Compound & Case & Theory & Remark & Onset of the O K-edge absorption (where the cross-section reaches 0.25 Mb) [eV] & Centroid of the O K-edge absorption (over 528 to 548 eV) [eV] & Peak energy of the O K-edge absorption (1st of 2 peaks) [eV] & Peak energy of the O K-edge absorption (2nd of 2 peaks) [eV] \\
\hline
amorphous InGaZnO₄ generated with a cooling rate of 3 K/ps & O atom (neighbours Ga at 1.80 Å (which has 4 O), In at 2.08 Å (6 O), In at 2.31 Å (5 O)), quenched sample no. 1, free of defects, convolved with a 1 eV broadening function, energies calibrated on the observed peak of ZnO & r2SCAN with a full core hole & such values missed their lab check; a learned potential made the glass & 531.69 & 538.36 & 533.1 & 537.7 \\